r²SCAN gives Na₂PtH₄ (I4/mmm, tetragonal) a magnetic moment of 0.00 μB/atom.
BEEF-vdW predicts that YRuP (Pnma, orthorhombic) has a magnetic moment of 0.00 μB/atom.
r²SCAN+rVV10 predicts that NaRaP (P6₃/mmc, hexagonal) has a magnetic moment of 0.00 μB/atom.
r²SCAN predicts that KMg₂Cd₂As₃ (R3̄m, rhombohedral) has a magnetic moment of 0.00 μB/atom.
r²SCAN+rVV10 gives LiBr₃·2H₂O (P1, triclinic) a magnetic moment of 0.00 μB/atom.
PBEsol gives Na₄Au₃ (I4̄3d, cubic) a magnetic moment of 0.00 μB/atom.
r²SCAN gives K2PbSnO3 (P21) a magnetic moment of 0.00 μB/atom.
r²SCAN gives Na₂Al₂O(BO₃)₂ (P3̄1c, trigonal) a magnetic moment of 0.00 μB/atom.
r²SCAN predicts that ZrNbAs (Pnma, orthorhombic) has a magnetic moment of 0.00 μB/atom.
r²SCAN gives SrHf₃Sn₅ (P6/mmm, hexagonal) a magnetic moment of 0.00 μB/atom.
r²SCAN predicts that BiCuS₂ (Cmc2₁, orthorhombic) has a magnetic moment of 0.00 μB/atom.
r²SCAN gives α-B₂O₃ (P3₁21, trigonal) a magnetic moment of 0.00 μB/atom.
HSE06 predicts that HgSO₄ (Pmn2₁, orthorhombic) has a magnetic moment of 0.00 μB/atom.
r²SCAN+rVV10 predicts that MgMn2Bi2 (P-3m1) has a magnetic moment of 0.00 μB/atom.
r²SCAN predicts that ScIrSb (F4̄3m, cubic) has a magnetic moment of 0.00 μB/atom.
r²SCAN+rVV10 predicts that KHg2 (P6/mmm) has a magnetic moment of 0.00 μB/atom.